DFT results

Sc3IrO6 (R-3), (0001) surface by r2SCAN (remark: may be polar) → surface energy σ 1.72 J/m2
Dy₂ZrS₅ (Pnma), (0 0 1) surface by r2SCAN → surface energy σ 0.56 J/m2
Sc₃Cu₂Ga (P-3m1), (0001) surface by r2SCAN → surface energy σ 1.53 J/m2
NiS₃O₉ (Cc), (3 1 -2) surface by r²SCAN+U (remark: may be polar) → surface energy σ 0.41 J/m2
tetracalcium trialuminate (Ca₄Al₆O₁₃) (I-43m), (1 1 1) surface by r2SCAN (remark: may be polar) → surface energy σ 1.55 J/m2
PdGeF₆ (R-3), (0001) surface by r2SCAN → surface energy σ 0.69 J/m2
Ca2SiSe4 (Pnma), (201) surface by r2SCAN → surface energy σ 0.51 J/m2
HfZrTaW₃ (R3m), (02-21) surface by r2SCAN → surface energy σ 2.97 J/m2
rutile tin dioxide (P4₂/mnm), (2 1 0) surface by r²SCAN+rVV10 → surface energy σ 1.84 J/m2
NdNiSiN (P4/nmm), (001) surface, no spin by PBEsol → surface energy σ 1.23 J/m2
Ta₄GaSi (I422), (3 3 2) surface by r2SCAN → surface energy σ 2.67 J/m2
orthorhombic cadmium titanate (Pnma), (1 0 0) surface by r2SCAN → surface energy σ 1.07 J/m2